Calculated properties

Crystal & Symmetry & Method & Density of states within about 0.4 eV of the Fermi level [states/eV per atom] \\
\hline
tetragonal Al2Au & I4/mcm, tetragonal & r²SCAN & 0.324 \\